formula, functional, remark, result
"InAs–In0.3125Al0.6875As0.375Sb0.625 heterointerface, strained to In0.75Ga0.25As (001)", HSE06 with spin–orbit coupling, -, conduction band offset (In0.3125Al0.6875As0.375Sb0.625 relative to InAs) 1.23 eV; valence band offset (InAs relative to In0.3125Al0.6875As0.375Sb0.625) -0.207 eV; calculated band gap Eg of InAs 0.316 eV; calculated band gap Eg of In0.3125Al0.6875As0.375Sb0.625 1.34 eV
"NaSbO3–PbTiO3 heterointerface, strained to LaAl0.5Ga0.5O3 (001)", a dielectric-dependent hybrid with spin–orbit coupling, this method failed a lab check: barrier for electrons, conduction band offset (PbTiO3 relative to NaSbO3) 0.781 eV
"GaAs0.0625P0.3125Sb0.625–AlP heterointerface, strained to In0.019Ga0.981As (110)", HSE06 with spin–orbit coupling, -, conduction band offset (AlP relative to GaAs0.0625P0.3125Sb0.625) -0.158 eV; valence band offset (GaAs0.0625P0.3125Sb0.625 relative to AlP) 1.57 eV; calculated band gap Eg of GaAs0.0625P0.3125Sb0.625 0.625 eV; calculated band gap Eg of AlP 2.04 eV
"InAs0.75P0.25–In0.5Al0.5As heterointerface, strained to InP (001)", HSE06 with spin–orbit coupling, -, conduction band offset (In0.5Al0.5As relative to InAs0.75P0.25) 0.576 eV; valence band offset (InAs0.75P0.25 relative to In0.5Al0.5As) 0.283 eV; calculated band gap Eg of InAs0.75P0.25 0.570 eV; calculated band gap Eg of In0.5Al0.5As 1.43 eV
"Si0.90625Sn0.09375–Si0.96875Ge0.03125 heterointerface, strained to Si (001)", HSE06 with spin–orbit coupling, -, conduction band offset (Si0.96875Ge0.03125 relative to Si0.90625Sn0.09375) 0.0370 eV; valence band offset (Si0.90625Sn0.09375 relative to Si0.96875Ge0.03125) 0.368 eV; calculated band gap Eg of Si0.90625Sn0.09375 0.693 eV; calculated band gap Eg of Si0.96875Ge0.03125 1.10 eV
GaAs0.25Sb0.75/AlAs on In0.296Ga0.704As(110), HSE06 with spin–orbit coupling, -, conduction band offset (AlAs relative to GaAs0.25Sb0.75) 0.0697 eV; valence band offset (GaAs0.25Sb0.75 relative to AlAs) 1.37 eV; calculated band gap Eg of GaAs0.25Sb0.75 0.465 eV; calculated band gap Eg of AlAs 1.90 eV
"In0.6875Ga0.3125As–In0.1875Al0.8125As0.4375Sb0.5625 heterointerface, strained to In0.75Al0.25As (001)", HSE06 with spin–orbit coupling, -, conduction band offset (In0.1875Al0.8125As0.4375Sb0.5625 relative to In0.6875Ga0.3125As) 1.19 eV; valence band offset (In0.6875Ga0.3125As relative to In0.1875Al0.8125As0.4375Sb0.5625) -0.0799 eV; calculated band gap Eg of In0.6875Ga0.3125As 0.405 eV; calculated band gap Eg of In0.1875Al0.8125As0.4375Sb0.5625 1.51 eV
"K0.5Ag0.5NbO3–NaSbO3 heterointerface, strained to NdGaO3 (001)", a dielectric-dependent hybrid with spin–orbit coupling, this method failed a lab check: barrier for electrons, conduction band offset (NaSbO3 relative to K0.5Ag0.5NbO3) -0.321 eV
"β-Al0.25In0.25Ga1.5O3–β-AlIn0.25Ga0.75O3 heterointerface, strained to β-Ga2O3 (010)", a dielectric-dependent hybrid with spin–orbit coupling, -, conduction band offset (β-AlIn0.25Ga0.75O3 relative to β-Al0.25In0.25Ga1.5O3) 0.622 eV; calculated band gap Eg of β-Al0.25In0.25Ga1.5O3 5.02 eV; calculated band gap Eg of β-AlIn0.25Ga0.75O3 5.73 eV
"In0.125Ga0.875As0.1875Sb0.8125–In0.25Al0.5625Ga0.1875As0.25Sb0.75 heterointerface, strained to GaSb (001)", HSE06 with spin–orbit coupling, -, conduction band offset (In0.25Al0.5625Ga0.1875As0.25Sb0.75 relative to In0.125Ga0.875As0.1875Sb0.8125) 0.440 eV; valence band offset (In0.125Ga0.875As0.1875Sb0.8125 relative to In0.25Al0.5625Ga0.1875As0.25Sb0.75) 0.286 eV; calculated band gap Eg of In0.125Ga0.875As0.1875Sb0.8125 0.355 eV; calculated band gap Eg of In0.25Al0.5625Ga0.1875As0.25Sb0.75 1.08 eV
"InAs–In0.625Al0.375As heterointerface, strained to In0.625Al0.375As (001)", HSE06 with spin–orbit coupling, -, conduction band offset (In0.625Al0.375As relative to InAs) 0.511 eV; valence band offset (InAs relative to In0.625Al0.375As) 0.269 eV; calculated band gap Eg of InAs 0.319 eV; calculated band gap Eg of In0.625Al0.375As 1.10 eV
PbTiO3/SrHf0.5Ti0.5O3 on SrTiO3(001), a dielectric-dependent hybrid with spin–orbit coupling, this method failed a lab check: barrier for electrons, conduction band offset (SrHf0.5Ti0.5O3 relative to PbTiO3) 0.962 eV